Computed values

DFT (PBEsol) gives Ag2Al2TeSe3 in C2 a direction-averaged hole mass mh (harmonic mean) of 0.283 m0, a VRH shear modulus G of 17.84 GPa, a Hill Young's modulus EH of 48.54 GPa, an ω_max(Γ) of the simulation cell of 348.0 cm^-1, a formation energy referenced to the I-42d phases of AgAlTe2 and AgAlSe2 of 9.233 meV atom⁻¹ and a ν_VRH of 0.360. r2SCAN meta-GGA predicts that Sb2O5 (antimonic oxide) in Fdd2 ((001)-plane biaxial strain: +2%, cell clamped out of plane) has a lowest optical phonon frequency at Γ (imaginary shown as negative) of 79.02 cm^-1, an average electronic part of the relative permittivity of 3.978 and a long-wavelength refractive index n∞ averaged over polarisation directions of 1.994. Experimentally, unstrained Sb2O5 (phase not stated) has a refractive index of 2 (mean index). PBEsol0 predicts that SrCaGe in F-43m has a longitudinal wave speed cL in a polycrystal of 4.301 km s⁻¹, an isotropic aggregate VS of 2.597 km s⁻¹ and an elastic Debye temperature θD of 265.6 K. MACE-MPA-0 (machine-learned potential) gives ordered Na0.5Li1.5Se in P-4m2 a lowest optical phonon frequency at Γ (imaginary shown as negative) of 94.95 cm^-1.